When Br trapped at a vacancy of Ir in IrAl (space group Pm-3m) (Br next to 8 Al and 5 Ir, including the vacancy's formation, Br taken from HBr with release of H2, removed Ir referred to the pure element) is calculated with r2SCAN (remark: not checked against measurements; the real crystal is probably full of vacancies, unlike this ideal one), the solution energy (without zero-point energy) is 6.95 eV and the solution energy (with zero-point energy) is 6.94 eV.